DFT results

With r2SCAN, we obtain for Co3 Fe4 Mn1 [Cmm2, orthorhombic] (+1.5% biaxial strain in the (001) plane) a net magnetic moment μ of 2.46 μB/atom.
With HSE03, we obtain for Eu3 F2 In2 O5 [I4/mmm, tetragonal] a net magnetic moment μ of 1.75 μB/atom.